Simulation summary

We ran r²SCAN on B substituting for Si at the (113) twin boundary in C54 TiSi2 (1.4 solute atoms per nm², with a the shortest axis and c the longest) (remark: not checked against measurements) and found that its ΔE_seg, most stable site, referenced to the like site in bulk TiSi2 (negative for binding) is -1.74 eV. We ran HSE06-D3(BJ)//r²SCAN+rVV10 on the ligand transfer F* + Si(CH3)4 → CH3* + SiF(CH3)3, which hands CH3 to a top Al atom (originally bonded to 5 F) on AlF3 (amorphous) (simulation cell with a 1.39 nm² cross-section parallel to the surface) (remark: r2SCAN+rVV10 missed its lab check on barriers; a lower path may exist; one site of one small amorphous model) and found that its E(TS) − E(adsorbed state) is 2.04 eV, its TS energy relative to separated reactants is 1.33 eV and its ETS − E_products(ads) is 1.40 eV.